{"compound": "MgO4Se(100) slab", "space_group": "I-4, #82", "system": "slab thickness = 8.1 Å", "method": "N12-SX", "E_vac − E_CBM [eV]": 4.16}
{"compound": "BiCa2OSbSr2(100) slab", "space_group": "I4mm, #107", "system": "slab thickness = 4.8 Å", "method": "vdW-DF3-opt2", "E_vac − E_CBM [eV]": 2.87}